Calculated properties

Compound & Symmetry & Theory & Remark & Formation energy [eV per atom] \\
\hline
CaRuO3 & Pnma & r2SCAN & doubtful: it includes the strain energy of another functional's geometry & -2.05 \\
monoclinic Ag$_{11}$NaSb$_4$O$_{16}$ & No. 3 & SevenNet-0 (machine-learned potential) & - & -0.77 \\